compound; system; method; remark; Gibbs energy rise at 25 °C (between the two points that set ωB97M-V's barrier) [kJ/mol]
cleavage of the Y–O bond by H3PO4 in water for the YF2(H2O)-OY(OH)2(H2O) cluster model of Y2O3; 3 further explicit waters, etchant at 1 mol/L, a path on which the metal first binds the new group; B3LYP-D4/C-PCM; "this method missed its lab check; rough, as its top isn't a saddle; the metal has fewer neighbors than in many solids, so may react far more easily than its film; the metal may hold too few waters; ωB97M-V's barriers on metals are below measured ones; forms with a further bridge, which can be much lower, were left out"; 19.4
the aqueous oxidation of the Ge-Ge bond of GeH(OH)2-GeH3 (a cluster model of germanium) by ClO⁻; 3 further explicit waters, etchant at 1 mol/L, multistep oxidation; B3LYP-D4/C-PCM; "this method missed its lab check; only the oxidant's O transfer was searched, and its Cl transfer may be much faster; ωB97M-V's barriers for Ge and SiGe are far above those from measured etch rates"; 65.6
the aqueous oxidation of the Si-Ge bond of SiH3-GeH3 (a cluster model of SiGe) by H2O2 with NH3; 3 further explicit waters, etchant at 1 mol/L, its parts already together, multistep oxidation; B3LYP-D4/C-PCM; "this method missed its lab check; ωB97M-V's barriers for Ge and SiGe are far above those from measured etch rates"; 82.9
cleavage of the Si–O bond by H3PO4 in water for the Si(OH)3-OSiH3 cluster model of SiO2; no further explicit waters, etchant at 1 mol/L, associative path; B3LYP-D4/C-PCM; this method missed its lab check; 84.2
H3PO4-assisted hydrolysis of the Ge–Si bond in the SiGe cluster model Ge(SiH3)3-SiH3 in aqueous solution; 3 further explicit waters, etchant at 1 mol/L, direct path with no adduct; B3LYP-D4/C-PCM; "this method missed its lab check; ωB97M-V's barriers for Ge and SiGe are far above those from measured etch rates"; 196.5
Al-N bond breaking by OH⁻(aq) in AlN modeled as an AlF2(H2O)-NHAl(OH)2(H2O) cluster; 3 further explicit waters, etchant at 1 mol/L, hydrolysis; B3LYP-D4/C-PCM; "this method missed its lab check; the metal has fewer neighbors than in many solids, so may react far more easily than its film; the metal may hold too few waters; ωB97M-V's barriers on metals are below measured ones; forms with a further bridge, which can be much lower, were left out"; 37.1
Si(OH)3-Si(OH)3 + F⁻ in water, Si-Si bond cleavage (cluster model of silicon); 3 further explicit waters, etchant at 1 mol/L, associative path; B3LYP-D4/C-PCM; this method missed its lab check; 85.1
HF-induced Ga–O bond scission in Ga(OH)2(H2O)-OSi(OH)3 (a cluster representing gallium silicate) in water; 3 further explicit waters, etchant at 1 mol/L, a path on which the metal first binds the new group; B3LYP-D4/C-PCM; "this method missed its lab check; the metal has fewer neighbors than in many solids, so may react far more easily than its film; the metal may hold too few waters; ωB97M-V's barriers on metals are below measured ones; forms with a further bridge, which can be much lower, were left out"; 39.5